Computed values

At the DFT-HSE06 level, ordered Mg0.5Hg0.25Zn0.25Te in Pmm2, orthorhombic (under biaxial strain of +1.6% in the (100) plane, other dimensions fixed) shows a computed smallest valence-to-conduction band gap at the same k-point of 1.644 eV. According to DFT-PBEsol, iron disilicide (FeSi2) in P4/mmm, tetragonal (-2% [001] uniaxial strain) has a lowest q = 0 optical phonon frequency ν_opt (minus sign if imaginary) of 230.5 1/cm. According to DFT-HSE06, half-Heusler IrTaGe has a computed smallest valence-to-conduction band gap at the same k-point of 2.498 eV. According to MACE-MPA-0 (machine-learned potential), NiFeNbSi2 in I-4m2, tetragonal (remark: without LO-TO splitting) has an ω_max(Γ) of 506 1/cm. At the evGW@r2SCAN level, CaMgTl2Br6 in R-3 shows a computed Eg of 6.24 eV. At the PET-OMat-S (machine-learned potential) level, Na3La2AcTe6 in C2/m shows an average volume per atom of 35.9 Å3/atom. According to DFT (LDA), Ga2Se3 in I41md (+2.4% biaxial strain in the (001) plane, other dimensions held) has an energy relative to the unstrained structure of 7.459 meV/atom and a mean in-plane stress (negative in compression) of 1.749 GPa. At the DFT-r2SCAN level, AlZnPO in Pca21, orthorhombic shows a mean high-frequency relative permittivity of 6.424 and a mean long-wavelength refractive index of 2.535. At the DFT-r2SCAN level, ScYCSe in P-3m1, trigonal shows an average volume per atom of 18.3 Å3/atom. At the DFT-PBEsol level, AlAgBa in P4/nmm, tetragonal shows a N(E) within ~0.2 eV of EF of 0.918 states/eV per atom, a Drude ħω_p (rms average over x, y and z) of 3.594 eV, a free-carrier plasma energy in the ab plane of 4.156 eV, a Drude plasma energy ħω_p along the c axis of 2.050 eV, a product of resistivity and electron mean free path, averaged over directions of 15.24 10⁻¹⁶ Ω m² and a resistivity–mean free path product in the basal plane of 11.67 10⁻¹⁶ Ω m². At the DFT-HSE06 level, Al4In2P3As3 in P3m1, trigonal ((0001) in-plane biaxial strain of +2%) shows an average volume per atom of 24.1 Å3/atom. According to DFT-r2SCAN, Cd2BeTe3 in Cmc21, orthorhombic (fixed BeHg2Te3 cell) has a mean NN distance of 2.581 Å and an average Cd-site bond length (4 nearest neighbors) of 2.837 Å.